Within r2SCAN+rVV10, the reaction AcOH → OAc* + H* (by O-H scission; AcOH = acetic acid) on Ru(0001) (clean surface) (supercell area of 1.01 nm²) is found to have a q_Bader of the reacting Ru atom at the transition state of 0.06 e, a q_Bader of the reacting O atom at the transition state of -1.15 e and a q_Bader of the reacting H atom at the transition state of 0.24 e.